{"compound": "kesterite-type Cu₂ZnSiTe₄", "system": "temperature: 600, bands: hse06, carriers: electrons, doping: 19", "method": "AMSET without the carriers' screening of phonons (r²SCAN's bands fitted to HSE06's, with spin-orbit coupling)", "Fröhlich scattering rate for electrons in the pristine material at 600 K [per ps]": 29.9, "n-type Seebeck coefficient S (10¹⁹ cm⁻³, 600 K, AMSET) [μV/K]": -304}
{"compound": "Ga₄SnSb₂Te", "space_group": "I-42m, no. 121", "method": "AMSET without the carriers' screening of phonons (r²SCAN's bands fitted to HSE06's, with spin-orbit coupling)", "Fröhlich scattering rate for electrons in the pristine material at 600 K [per ps]": 7.9}